## amorphous SiO2 with 4.1 OH per nm², etch step (*O)3SiF + H(g) → (*O)2SiF• + *OH (H• breaking the Si-O back bond, from the O side), at a site where one Si atom starts bonded to F at 1.58, O at 1.60, O at 1.61, O at 1.63 Å, 1.45 nm² cell
ωB97M-V//r²SCAN+rVV10 results
remark: r2SCAN+rVV10 missed its lab check on barriers; one patch of a glass that a learned potential made; one site of one small amorphous model; semilocal DFT tends to lower or remove radicals' barriers; the reference surface relaxed to a lower form; the surface is metastable, as it has a lower form
activation barrier relative to the adsorbed state: 1.64 eV
saddle-point energy relative to the separated reactants: 1.69 eV
Ea,rev: 1.80 eV
overall barrier (largest rise from any state to a later one): 1.69 eV

## Si(100) (2×1) surface with two H per dimer, one on each dimer atom, reaction Si-H* + SiMe3(OEt) → Si-SiMe3* + EtOH (ligand exchange on a hydrogen-ended surface), surface cell area 1.18 nm²
ωB97M-V//r²SCAN+rVV10 with a CCSD(T) cluster correction results
remark: not checked against measurements
activation barrier relative to the adsorbed state: 2.11 eV
ΔETS with reactants at infinite separation as reference: 1.64 eV
reverse barrier from the adsorbed products: 1.39 eV
max(Ej − Ei) over all states i and later states j of the reaction path, including the desorbed state: 2.11 eV